First-principles data

* aminated monoclinic HfO2(001), with 3.8 bridging NH2 and 3.8 bridging OH per nm², band of the bend of NH bonded to two Hf and Mo (the higher in wavenumber of 2 such; one mode per cell) at the reacting site after the step N-H* + MoO2Cl2 → N-MoO2Cl* + HCl, 1.1 nm² cell: r2SCAN+rVV10 (remark: such values missed their lab check in r2SCAN+rVV10; the product may have lower forms) harmonic vibrational frequency 869 cm^-1
* β-Si3N4(0001) covered with NH2 (6.0 nm⁻²) and NH (6.0 nm⁻²), band of the N-C stretch of CH2 bonded to C and N (mixed with the C-C stretch of CH3 bonded to C; rock of CH3 bonded to C; the lower in wavenumber of 2 such; one mode per cell) at the reacting site before the step N-Hf(NH2)(NEtMe)2* + NH3 → N-Hf(NH2)2(NEtMe)* + HNEtMe (earlier: Hf(NEtMe)4 binds at N-H and loses NEtMe as HNEtMe, then NH3 replaces the grafted group's NEtMe with NH2, releasing HNEtMe), 1.5 nm² cell: r2SCAN+rVV10 (remark: such values missed their lab check in r2SCAN+rVV10) harmonic vibrational frequency 899 cm^-1, harmonic frequency of the deuterated isotopologue (D replacing H) 730 cm^-1
* α-cristobalite SiO2(101) with 4.9 single silanols per nm², band of the Si-O stretch of OH bonded to Si (mixed with the motion of the slab's own bonds; the lower in wavenumber of 2 such; one mode per cell) at the reacting site after the step O-SiMe3* + HfCl4 → O-HfCl3* + SiMe3Cl (earlier: SiMe3(NMe2) binds at O-H and loses NMe2 as HNMe2), 1.6 nm² cell: GGA-PBEsol (remark: such values missed their lab check in r2SCAN+rVV10; the product may have lower forms) harmonic vibrational frequency 911 cm^-1
* bare molybdenum (110) substrate, band of the bend of SiH bonded to three Mo (the higher in wavenumber of 2 such; 2 modes per cell) at the reacting site after the step Si2H6 → SiH3* + SiH3*, 1.1 nm² cell: rev-vdW-DF2 (remark: such values missed their lab check in r2SCAN+rVV10; the product may have lower forms) intensity-weighted mean harmonic frequency 609 cm^-1
* wurtzite zinc(II) oxide [P63mc, No. 186], Si atom occupying a Zn lattice site next to a Zn vacancy, charge 0, C1 symmetry, local vibrational mode: the highest of 5 found about its light atoms, mainly a stretch of O-Si: PBEsol at r2SCAN's lattice (remark: its lab check passed, but had no case like this; further local modes may be missing) harmonic frequency 908 cm^-1
* β-silicon carbide, C self-interstitial, 3C polytype, charge +2, D2d symmetry, local vibrational mode: the highest of 2, mainly a stretch of C-C: r²SCAN harmonic frequency 1752 cm^-1, harmonic frequency with ¹³C substituted for ¹²C at the defect C atom 1718 cm^-1, harmonic LVM frequency ω with ¹³C instead of ¹²C at one neighbour 1.26 Å from the defect C atom 1719 cm^-1
* clean germanium (100) surface with p(2×2) dimer buckling, band of the Ge-N stretch of N bonded to two C and Ge (the higher in wavenumber of 2 such; one mode per cell) at the reacting site after the step Hf(NEtMe)4 → Hf(NEtMe)3* + NEtMe*, 1.3 nm² cell: GGA-PBEsol (remark: another conformer than in r2SCAN+rVV10; the product may have lower forms) harmonic vibrational frequency 571 cm^-1
* amorphous InGaZnO4 with 6.9 OH per nm², band of the antisymmetric Zn-O stretch of O bonded to Al and two Zn (mixed with the skeletal bend at Al bonded to two Cl and two O; one mode per cell) at the reacting site before the step O-H* + O-AlCl2* → (O)2AlCl* + HCl (earlier: AlCl3 monomer binds at O-H and loses Cl as HCl), 1.2 nm² cell: GGA-PBEsol (remark: such values missed their lab check in r2SCAN+rVV10; one small patch, and a learned potential made the glass; other bonds also changed, which the equation doesn't show) harmonic vibrational frequency 462 cm^-1
* clean, 2×1-reconstructed (001) face of silicon, band of the rock of SnH3 bonded to Ge (2 modes per cell) at the reacting site after the step SnH4(g) → SnH3* + H* (at neighbouring atoms of two dimers in one row (bare Ge and bare Ge)), 2.4 nm² cell: GGA-PBEsol (remark: the product may have lower forms) intensity-weighted mean harmonic frequency 364 cm^-1
* bare Al(111), loss peak (mostly the umbrella of CH3 bonded to Si) in the infrared difference spectrum (after less before, reacting groups only, field normal to the surface, 20 cm-1 line width) of the step SiMe3* → SiMe2* + Me* (earlier: SiMe3(NMe2) dissociates at its bond to NMe2), 1.1 nm² cell: r2SCAN+rVV10 (remark: such values missed their lab check in r2SCAN+rVV10; the product may have lower forms) harmonic vibrational frequency 1251 cm^-1
* bixbyite indium(III) oxide [Ia-3, No. 206], Al atom occupying an In lattice site next to a Mo atom occupying an In lattice site, charge +3, C1 symmetry, local vibrational mode: the highest of 3 found about its light atoms, mostly of atoms other than the defect's Al: r²SCAN (remark: its lab check passed, but had no case like this; the structure may be metastable in r2SCAN; further local modes may be missing; may lie within the host's longitudinal optical band) harmonic frequency 642 cm^-1
* hexagonal La2O3 [P-3m1], N on O's site next to Si on La's site, charge 0, at a 4-fold site of O, C1 but nearly Cs symmetry, local vibrational mode: the 2nd highest of 5: HSE06 at r2SCAN's lattice (remark: its lab check passed, but had no case like this) harmonic frequency 802 cm^-1